First-principles data

## Mo3S4Se2, 2D form, isotropic in-plane strain of -1%
HSE06@PBE results
remark: doubtful
electron affinity: 3.76 eV

## ZnCo6P4 [P-6m2]
r²SCAN results
volume: 11.0 Å³ per atom